{"formula": "Ni3Cu7", "sg": "C2/m", "xc": "OFR2", "remark": "doubtful: it includes the strain energy of another functional's geometry", "formation enthalpy [eV/atom]": 0.0}